Computed values

Within HSE, ordered Al0.5Ga0.5N (P4/mmm) (remark: doubtful: it includes the strain energy of another functional's geometry) is found to have an E_mix (ref. AlN and GaN, both Fm-3m) of 37.61 meV per atom.